DFT results

When a 2D form of Hf1 Se1 Te1 [P-3m1] (number of layers: 4) is calculated with LDA, the cleaving energy is 0.34 J m⁻².